1. the reaction cyclo[C(CC)CCHCHCH]* → CCHCHCHCCC* on Al/Ru-terminated RuAl(110): rev-vdW-DF2 (remark: not checked against measurements) reaction energy (each species adsorbed separately) 0.16 eV
2. threefold-coordinated Si atom bonded to two N and one O, close to the Si2N2O/Si(001) interface, 3.4 Å into the amorphous Si2N2O from interface 2, total charge 0, reaction: Si• + HF → Si-F + H: HISS (remark: one path at one site in one model; the released atom ends up bonded, not free; an end point may not be fully relaxed; more than one step, with one saddle converged; not checked against measurements) energy of the transition state relative to the neutral dangling bond alone and HF in the gas 1.64 eV
3. o-HfO2 in Pca2_1, No. 29, Y(Hf)-Ta(Hf) pair, lowest formation energy configuration for each q: r2SCAN meta-GGA (remark: the supercell may bias an open shell's anisotropy; not checked against measurements) lowest principal value of the elastic dipole (positive if it expands the crystal) (charge -1, Fermi level at the valence band top) 4.5 eV, middle principal value of the elastic dipole (positive if it expands the crystal) (charge -1, Fermi level at the valence band top) 10.0 eV, highest principal value of the elastic dipole (positive if it expands the crystal) (charge -1, Fermi level at the valence band top) 11.9 eV
4. HfZrO4 in Pc, No. 7, Mg(Hf)-C(O) pair, ordered alloy, lowest-energy configuration for each charge state: HSE06 hybrid DFT (remark: not checked against measurements) relaxation volume (charge -1, Fermi level at the valence band top) 5.9 Å³, relaxation volume (charge -1, Fermi level at the conduction band bottom) 4.1 Å³
5. rutile SnO2 in P4_2/mnm, No. 136, Sn-site vanadium, lowest formation energy configuration for each q: HSE06 hybrid DFT (remark: not checked against measurements) lowest principal value of the elastic dipole (positive if it expands the crystal) (charge +1, Fermi level at the valence band top) -13.8 eV, middle principal value of the elastic dipole (positive if it expands the crystal) (charge +1, Fermi level at the valence band top) -13.6 eV, highest principal value of the elastic dipole (positive if it expands the crystal) (charge +1, Fermi level at the valence band top) -5.2 eV
6. the gas-phase ligand exchange WHCl5 + BH3 → WH2Cl4 + BH2Cl: ωB97X-D3(BJ) (ωB97X-V for some structures) transition-state entropy at 298 K and 1 bar (relative to the separated reactants, singlet path, step 2 of 2) -150.9 J/(mol K), zero-point contribution to the transition-state enthalpy (relative to the separated reactants, singlet path, step 2 of 2) 9.3 kJ/mol
7. α-cristobalite SiO2(101) with 4.9 single silanols per nm², C atom (in CHMnO2; bonded to H and 2 O) of the adsorbed product of the step O-Mn(EtCp)* + HCOOH → O-Mn(O2CH)* + EtCpH (earlier: Mn(EtCp)2 binds at O-H and loses EtCp as EtCpH), coverage 0.61 per nm²: r2SCAN ΔSCF on r2SCAN+rVV10 geometries (remark: its lab check passed, but had no case like this; the product may have lower forms; less sure, as electrons probably drifted into a level that the hole pulls down) core-level C 1s binding energy (from the vacuum level of the adsorbate-free surface, calibrated to one measured line) 294.33 eV
8. clean Cu(111), one impact of a neutral 25 eV Xe atom, normal impact on a slab at 0 K, aimed 0.1 Å away from the topmost Cu, with a top Cu atom 0.10 Å off the incident axis and another Cu, 2.1 Å deep, 1.36 Å off it, signed depth from the topmost host atom, negative outward: r2SCAN molecular dynamics (remark: one trajectory, not a mean) kinetic energy of the slab (at 64.8 fs) 12.92 eV, kinetic energy of the slab (at 105 fs) 11.77 eV, kinetic energy of the slab (at 236.6 fs) 4.89 eV, kinetic energy of the slab (at 356.1 fs) 5.71 eV, kinetic energy of the slab (at 430.3 fs) 6.37 eV, kinetic energy of the slab (at 538 fs) 3.79 eV
9. amorphous InGaZnO4 slab bearing 6.9 OH per square nanometer of surface, band of the O-H stretch of OH bonded to Ga and In (one mode per cell) at the reacting site before the step O-H* + MoO2Cl2 → O-MoO2Cl* + HCl, supercell cross-section 1.2 nm²: r2SCAN+rVV10 (remark: not checked against measurements; one small patch, and a learned potential made the glass) infrared intensity (per cell, field normal to the surface) 14 km/mol
10. h-BN in P6_3/mmc, No. 194, Si(B) center, at the measured lattice, charge 0, spin 1/2, about C3v symmetry, nucleus: B with 3 N at 1.44 to 1.45 Å, 4.4 Å from the atom with the most spin, mean of 3 alike: HSE06 hybrid DFT (remark: in a test radical the isotropic part was over 25% off the all-electron value) isotropic ¹¹B hyperfine coupling a 0.15 MHz, axial ¹¹B hyperfine coupling b (A∥ = a + 2b) 0.22 MHz
11. substitutional F on the O site in amorphous Ga-Zn-O (Ga:Zn = 5:1), site: O, original bonds: O–Ga 1.83 Å, O–Ga 1.86 Å, O–Ga 1.93 Å: HISS (remark: a learned potential made the glass; not checked against measurements; one site in one model) Fermi level, counted upwards from the conduction band minimum, at which the ion takes two electrons and parts into a neutral O vacancy and a distant ion (charge +1) -0.40 eV
12. a shorted capacitor of wurtzite GaN (0001) between NiO2-ended LaNiO3(001) electrodes, 8 cation planes thick, cubic perovskite LaNiO3 strained to fit the film, single domain: r2SCAN+rVV10 (remark: not checked against measurements; an electrode reconstructed; an interface reacted) out-of-plane zero-field polarization of the structure in the film's middle (counted from the layered hexagonal structure) 133.6 μC/cm², out-of-plane strain in the film's middle (relative to the bulk at the same in-plane lattice) -0.1 %
13. diamond-cubic Ge in Fd-3m, No. 227, C(Ge)-As(Ge) pair, total magnetic moment 0 μB for q = +1 and 1 μB for q = 0: DD-r2SCAN (remark: the pair isn't bound at some charges) transition level above valence band (+1/0) 0.24 eV, transition level below conduction band (+1/0) 0.47 eV
14. the reaction NiCp(NO)* → Ni(cyclo[CCHCHCHCH])(NO)* + H* on Al/Ni-terminated NiAl(110) precovered with 10.7 H per nm², 0.94 nm² cell: harmonic transition-state theory on optB88-vdW//rev-vdW-DF2 (remark: the same calculation in rev-vdW-DF2 missed its lab check on clean surfaces' barriers; the layer rearranges into a higher form than its reference, and a lower one may exist; the barrier may be too high, as the path starts above the reactants' lowest state; may be too fast, as any rise to the separated fragments isn't counted) log10 of the forward rate constant in s⁻¹ (200 °C) -11.0, log10 of the forward rate constant in s⁻¹ (300 °C) -7.0, log10 of the forward rate constant in s⁻¹ (400 °C) -4.2
15. ring adsorbate cyclo[CH2CH2CHCHCH2CHCHCH] on η2-CuAl(001) (Al/Cu-terminated, b < c < a): rev-vdW-DF2 (remark: this method missed its lab check) formation energy (against CH4(g) and H2(g)) 7.25 eV
16. gas-phase ligand exchange between RhCl3 and SiH(CH3)3 to form RhHCl2 and SiCl(CH3)3: r2SCAN-D4//ωB97X-D3(BJ) (remark: not checked against measurements; the saddle lies below the separated products; a ground state's spin is unsure) activation enthalpy at 298 K (from separated reactants, singlet path) -141.3 kJ/mol
17. S-covered 4H-SiC(11-20) (bare starting surface, 14.9 S nm⁻²), reaction 1/2 S2(g) → S(surface), 1.07 nm^2 surface supercell: RPBE//r2SCAN+rVV10 (remark: r2SCAN+rVV10 missed its lab check on metals; a rebuilt layer, which a real surface needn't reach) mean reaction energy (from zero up to this coverage) -0.98 eV, mean reaction energy (from 7.5 per nm² up to this coverage) -0.22 eV
18. SiHI2_ads → SiI2_ads + H_ads on silicon-terminated Mo5Si3(110): optB88-vdW//rev-vdW-DF2 (remark: not checked against measurements) reaction energy (each species adsorbed separately) -0.18 eV
19. a-Ga2O3, O atom (of a hydroxyl; neighbours Ga at 1.92 Å (which has 3 O), Ga at 1.96 Å (5 O); H at 0.978 Å; 0.98 Å from the defect) at interstitial H (charge -1; as a hydroxyl; nearest metals Ga at 2.5 Å, Ga at 2.5 Å, Ga at 2.8 Å, Ga at 2.9 Å and Ga at 3.1 Å): r2SCAN meta-GGA (remark: not checked against measurements; a learned potential made the glass; metals trap two of the electrons; without the cell's charged background, about 0.2 eV higher per unit of positive charge; with the core hole its sign may differ) initial-state O 1s binding-energy shift (relative to its element's mean in the defect-free film) -0.07 eV, initial-state O 1s binding-energy shift (relative to the same atom without the defect) -0.49 eV
20. amorphous oxide of Ga and Zn in the atomic ratio 2:1, O atom (bonded to 2 Ga and 1 Zn at 1.82 to 1.89 Å), defect-free, melt-quenched sample 4: r2SCAN with semicore states (remark: such values missed their lab check; a learned potential made the glass) quadrupole coupling C_Q of ¹⁷O 5.70 MHz
21. reaction Ru(dmpd)2* → Ru(dmpd)* + dmpd* on Ru(10-15) precovered with 5.9 CO per nm², 1.69 nm² cell, dmpd: 2,4-dimethylpentadienyl: rev-vdW-DF2 (remark: a lower path may have been missed; DFT didn't follow the whole path) Ru-C distance in the transition state (breaking bond) 2.69 Å, magnitude of the transition state's imaginary frequency (rigid slab) 33 cm-1, net Bader charge on the adsorbate in the transition state -0.05 e, zero-point correction to the forward barrier 0.03 eV
22. β-Si3N4(0001) (F: 6.0 nm⁻², NH: 6.0 nm⁻²), etch step (*N)2SiF2 + COF2(g) → (*N)SiF3 + *N(COF) (COF2 breaking the Si-N back bond; once the site has reacted with 1 HF; the site also has a dative bond to *NH2), supercell cross-section 1.50 nm²: r2SCAN+rVV10 (remark: not checked against measurements) adsorption energy before reaction (negative if bound) -0.31 eV, reaction energy (from the separated reactants to the product) 0.09 eV
23. gas-phase reaction Mg(C5Me5)2 → Mg(C5Me5) + C5Me5: a collision-limit estimate on PBE0-D3(BJ) (remark: not checked against measurements) log10 of an upper bound on the high-pressure rate constant in s⁻¹ (200 °C) -12.9, log10 of an upper bound on the high-pressure rate constant in s⁻¹ (300 °C) -7.0, log10 of an upper bound on the high-pressure rate constant in s⁻¹ (400 °C) -2.9
24. interstitial Ru inside the layer in free-standing monolayer 2H-MoS2: rev-vdW-DF2 most stable charge with Fermi level in mid gap 0.00 e